DFT results

Compound	Symmetry	Theory	Result
ordered Co₂NiAl₀.₅In₂.₅	I4/mmm, #139	HISS	electronic density of states near the Fermi level (within about 0.4 eV) 0.190 states/eV per atom
TaF₄	I4/mmm, #139	rSCAN	electronic density of states near the Fermi level (within about 0.4 eV) 0.420 states/eV per atom
WN	P6₃mc, #186	r2SCAN+SOC	electronic density of states near the Fermi level (within about 0.4 eV) 0.353 states/eV per atom
LaFeMoC2	I-4m2	DFT-r2SCAN	electronic density of states near the Fermi level (within about 0.4 eV) 0.611 states/eV per atom; formation energy referenced to the I4/mmm phases of LaFe₂C₂ and LaMo₂C₂ 40.60 meV per atom